Calculated properties

## TiBr₂I in Ama2, orthorhombic
r2SCAN+D3(BJ) results
computed bandgap: 0.00 eV

## (112̄0) TaHfB₄ surface in P6/mmm, hexagonal, 7.8 Å thick
SevenNet-l3i5 (machine-learned potential) results
surface formation energy: 2.19 J m-2